When RuAl₇ (P2/m, monoclinic) is calculated with MACE-MPA-0 (machine-learned potential), the wavenumber of the lowest-lying optical phonon at the Brillouin zone centre (negative if imaginary) is 92.73 cm-1.

When HgGeS (P3m1, trigonal) is calculated with optB86b-vdW, the wavenumber of the lowest-lying optical phonon at the Brillouin zone centre (negative if imaginary) is 25.18 cm-1.